[PBEsol on HSE06 geometries] wurtzite AlN, H–Ti complex (Hᵢ–Ti_Al), charge -1, spin 1/2, about Cs symmetry, nucleus: Al with 4 N at 1.83 to 1.91 Å, 3.17 Å from the atom with the most spin, mean of 2 alike (remark: the sign means little, as η is near 1): ²⁷Al quadrupolar coupling constant = 3.27 MHz